DFT results

HSE06 ΔSCF on r2SCAN+rVV10 geometries predicts that a C atom (in C4H12N2Sn; bonded to 3 H and N; C-N 1.44 Å) of the adsorbed product of the step O-Sn(NMe2)3* + H → O-Sn(NMe2)2* + HNMe2 (earlier: Sn(NMe2)4 binds at O-H and loses NMe2 as HNMe2) on α-cristobalite SiO2(101) with 4.9 single silanols per nm² (coverage 0.61 per nm²) (remark: not checked against measurements; the product may have lower forms) has a C 1s core-level shift relative to C bonded to 3 H and N in gas-phase Sn(NMe2)4 of 0.58 eV.

HSE06 ΔSCF on r2SCAN+rVV10 geometries gives a C atom (in C3H7Cl2Si; bonded to 2 H, C and Si) of the adsorbed product of the step Si-H* + Si(nPr)Cl3 → Si-Si(nPr)Cl2* + HCl on silicon (100) surface in the 2×1 reconstruction with one hydrogen atom bonded to each dimer atom (coverage 0.85 per nm²) (remark: not checked against measurements; the product may have lower forms) a core-level C 1s binding-energy shift (relative to C bonded to 2 H, C and Si in gaseous Si(nPr)Cl3) of -1.64 eV.

RPBE ΔSCF on r2SCAN+rVV10 geometries gives a C atom (bonded to 3 H and P; one of 3 alike) of intact adsorbed PMe3 on adsorbate-free Cu (111) facet (coverage 1.14 per nm²) (remark: not checked against measurements; the hole is probably overscreened in this small cell) a core-level C 1s binding-energy shift (relative to C bonded to 3 H and P in gaseous PMe3, after adding the adsorbate-free surface's work function) of -0.70 eV.

r2SCAN ΔSCF gives interstitial boron in 4H-SiC (4H polytype, charge +1, atom: C with 1 B at 1.74 Å and 4 Si at 1.93 to 1.97 Å, 1.7 Å from the defect) (remark: such values missed their lab check) a C 1s binding energy shift with respect to the corresponding site in the pristine bulk of 1.42 eV, a ΔEB(C 1s) relative to the perfect-crystal C site average of 1.39 eV, a C 1s initial-state CLS vs. the equivalent site in defect-free bulk of 1.56 eV and a final-state contribution to the C 1s core-level shift relative to the same site in the perfect crystal of -0.14 eV.